Simulation summary

With r2SCAN+U, we obtain for orthorhombic VMnMg<sub>14</sub>O<sub>16</sub> in Pmmm, orthorhombic an average QTAIM atomic volume of Mg of 4.5 Å3, an average QTAIM atomic volume of Mn of 8.9 Å3, an average QTAIM atomic volume of V of 9.3 Å3 and an average QTAIM atomic volume of O of 13.9 Å3.